We ran vdW-DF-cx on Au1 Cu5 Sn2 in Amm2, No. 38 (remark: doubtful) and found that its density of electronic states g(E) within roughly 0.2 eV on either side of the Fermi level is 0.268 states/eV per atom.
When Ge2 Mg1 Ru2 in I4/mmm, No. 139 is calculated with optB88-vdW, the density of electronic states g(E) within roughly 0.2 eV on either side of the Fermi level is 0.232 states/eV per atom.
We ran HSE06 hybrid DFT on Cu3 Sn1 in I4/mmm, No. 139 and found that its density of electronic states g(E) within roughly 0.2 eV on either side of the Fermi level is 0.182 states/eV per atom and its average Fermi velocity is 11.47 10⁵ m/s.
We ran DFT (PBEsol) on TiPt2In in Fm-3m and found that its density of electronic states g(E) within roughly 0.2 eV on either side of the Fermi level is 0.800 states/eV per atom, its average Fermi velocity is 3.886 10⁵ m/s, its stiffness matrix element C11 is 181.5 GPa, its stiffness matrix element C12 is 195.2 GPa and its stiffness matrix element C44 is 44.64 GPa.
We ran HSE06 hybrid DFT on Hf2 Ru1 in P4/mmm, No. 123 (in the unit cell of Ta2Ru) and found that its density of electronic states g(E) within roughly 0.2 eV on either side of the Fermi level is 0.590 states/eV per atom.
When Ba2 Ni1 O6 Sb1 in Fm-3m, No. 225 is calculated with HSE06 hybrid DFT, the density of electronic states g(E) within roughly 0.2 eV on either side of the Fermi level is 0.133 states/eV per atom.
We ran LAK on ordered Ga1.5Al0.5AsN in Cmm2, No. 35 and found that its density of electronic states g(E) within roughly 0.2 eV on either side of the Fermi level is 0.071 states/eV per atom.
We ran mBEEF on L12 TiAl3 in Pm-3m, No. 221 ((001) in-plane biaxial strain of +1%) and found that its density of electronic states g(E) within roughly 0.2 eV on either side of the Fermi level is 0.555 states/eV per atom, its average Fermi velocity is 5.329 10⁵ m/s, its strain energy is 5.248 meV atom⁻¹ and its avg. in-plane stress (+ = tension) is 2.709 GPa.
We ran vdW-DF-cx on O1 P2 Zr2 in C2/m, No. 12 ((100) in-plane biaxial strain of -2%) (remark: doubtful: the result may owe much to the strain of another method's geometry) and found that its density of electronic states g(E) within roughly 0.2 eV on either side of the Fermi level is 0.173 states/eV per atom.
We ran DFT-LDA on Ni2AuSn in Fm-3m and found that its density of electronic states g(E) within roughly 0.2 eV on either side of the Fermi level is 0.500 states/eV per atom, its average Fermi velocity is 6.955 10⁵ m/s, its isotropic shear modulus μ (Hill approximation) is 30.30 GPa, its Hill-averaged Young's modulus is 86.34 GPa, its stiffness matrix element C11 is 199.4 GPa and its stiffness matrix element C12 is 186.7 GPa.
We ran WC on Ta2Nb3V in R-3m and found that its density of electronic states g(E) within roughly 0.2 eV on either side of the Fermi level is 0.964 states/eV per atom.
When Ag2 Cu1 Mg1 in I4/mmm, No. 139 ((110) in-plane biaxial strain of +1.2%) is calculated with HSE06 hybrid DFT, the density of electronic states g(E) within roughly 0.2 eV on either side of the Fermi level is 0.250 states/eV per atom, the average Fermi velocity is 14.58 10⁵ m/s, the strain energy is 2.319 meV atom⁻¹ and the avg. in-plane stress (+ = tension) is 1.762 GPa.
When SrHg3Ga in I4mm (+1.5% uniaxial strain along [100], other dimensions held) is calculated with DFT (PBEsol), the density of electronic states g(E) within roughly 0.2 eV on either side of the Fermi level is 0.429 states/eV per atom, the strain energy is 1.163 meV atom⁻¹ and the uniaxial stress (+ tensile, − compressive) is 0.990 GPa.
When Au1 Zn1 in P-6m2, No. 187 (in the unit cell of AuAl) is calculated with r2SCAN meta-GGA, the density of electronic states g(E) within roughly 0.2 eV on either side of the Fermi level is 0.374 states/eV per atom.
We ran DFT-LDA on Se3 Te1 V1 W1 in P3m1, No. 156 (in the unit cell of TaWSe3Te) and found that its density of electronic states g(E) within roughly 0.2 eV on either side of the Fermi level is 0.391 states/eV per atom, its spin polarization P close to the Fermi level is -5.34 % and its largest single-site spin moment (m_max) is 0.627 μB.
We ran HSE06 hybrid DFT on La3 Si1 Zn2 in Cmmm, No. 65 (in the unit cell of La3Zn2Ga) and found that its density of electronic states g(E) within roughly 0.2 eV on either side of the Fermi level is 0.684 states/eV per atom.
We ran LDA (VWN) on Co1 In2 in P4/mmm, No. 123 and found that its density of electronic states g(E) within roughly 0.2 eV on either side of the Fermi level is 0.689 states/eV per atom and its average Fermi velocity is 4.713 10⁵ m/s.
We ran HISS on MoSbBi in I4/mmm and found that its density of electronic states g(E) within roughly 0.2 eV on either side of the Fermi level is 0.377 states/eV per atom.
When Au3 Bi1 In1 Sn1 in R3, No. 146 (sheared by +5.4% between the [11-20] and [1-100] axes) is calculated with HSE06 hybrid DFT, the density of electronic states g(E) within roughly 0.2 eV on either side of the Fermi level is 0.333 states/eV per atom, the strain energy is 1.135 meV atom⁻¹ and the shearing stress is 0.281 GPa.
We ran DFT (PBEsol) on Ag1 Zn5 in P4/mmm, No. 123 and found that its density of electronic states g(E) within roughly 0.2 eV on either side of the Fermi level is 0.280 states/eV per atom, its polarization-averaged intraband plasma energy is 9.308 eV, its intraband plasma energy for polarisation parallel to the basal plane is 9.457 eV, its intraband plasma energy for polarisation parallel to the c axis is 9.002 eV, its bulk resistivity × MFP, directional mean is 7.856 10⁻¹⁶ Ω m² and its ρλ figure of merit for basal-plane transport is 7.637 10⁻¹⁶ Ω m².
We ran optB88-vdW on Zr2VB4 in Immm (on the lattice of Ta2VB4) and found that its density of electronic states g(E) within roughly 0.2 eV on either side of the Fermi level is 0.371 states/eV per atom.
We ran HSEsol+SOC on Al1 Ta2 in I4/mmm, No. 139 and found that its density of electronic states g(E) within roughly 0.2 eV on either side of the Fermi level is 0.741 states/eV per atom and its average Fermi velocity is 3.653 10⁵ m/s.
We ran DFT (PBEsol) on Ge1 Ru1 Si1 in P-62m, No. 189 and found that its density of electronic states g(E) within roughly 0.2 eV on either side of the Fermi level is 0.683 states/eV per atom.
When C1 Ge2 Si5 in P3m1, No. 156 is calculated with GFN1-xTB (tight binding), the density of electronic states g(E) within roughly 0.2 eV on either side of the Fermi level is 0.096 states/eV per atom.
When Co1 Ni1 Zr2 in P21/m, No. 11 ((001) in-plane biaxial strain of -0.5%) is calculated with DFT (PBEsol), the density of electronic states g(E) within roughly 0.2 eV on either side of the Fermi level is 0.843 states/eV per atom, the strain energy is 0.430 meV atom⁻¹ and the avg. in-plane stress (+ = tension) is -0.827 GPa.
When CaNiZn4 in P-6m2 (on the lattice of CaNiCu4) is calculated with r2SCAN meta-GGA, the density of electronic states g(E) within roughly 0.2 eV on either side of the Fermi level is 0.442 states/eV per atom, the polarization-averaged intraband plasma energy is 5.772 eV, the intraband plasma energy for polarisation parallel to the basal plane is 5.240 eV, the intraband plasma energy for polarisation parallel to the c axis is 6.710 eV, the bulk resistivity × MFP, directional mean is 10.82 10⁻¹⁶ Ω m² and the ρλ figure of merit for basal-plane transport is 12.90 10⁻¹⁶ Ω m².
When P1 Rh1 in Pnma, No. 62 is calculated with rMGGAC, the density of electronic states g(E) within roughly 0.2 eV on either side of the Fermi level is 0.398 states/eV per atom.
We ran DFT-LDA on Al1 Ni1 Sc2 in P4/mmm, No. 123 and found that its density of electronic states g(E) within roughly 0.2 eV on either side of the Fermi level is 0.623 states/eV per atom and its average Fermi velocity is 3.499 10⁵ m/s.
When SrLaPt2P2 in P-3m1 is calculated with rSCAN, the density of electronic states g(E) within roughly 0.2 eV on either side of the Fermi level is 0.196 states/eV per atom.
We ran DFT (PBEsol) on Ag7 Cu1 in Fm-3m, No. 225 (in the unit cell of Pt7Cu) and found that its density of electronic states g(E) within roughly 0.2 eV on either side of the Fermi level is 0.271 states/eV per atom.
When Cu1 In1 Mg1 in F-43m, No. 216 is calculated with DFT (PBEsol), the density of electronic states g(E) within roughly 0.2 eV on either side of the Fermi level is 0.394 states/eV per atom, the average Fermi velocity is 10.80 10⁵ m/s, the isotropic shear modulus μ (Hill approximation) is 26.58 GPa, the Hill-averaged Young's modulus is 70.08 GPa, the stiffness matrix element C11 is 104.2 GPa and the stiffness matrix element C12 is 44.34 GPa.
We ran r2SCAN meta-GGA on Ga1 Mg1 Rh2 in Fm-3m, No. 225 (in the unit cell of MgRh2Si) and found that its density of electronic states g(E) within roughly 0.2 eV on either side of the Fermi level is 0.255 states/eV per atom and its average Fermi velocity is 8.716 10⁵ m/s.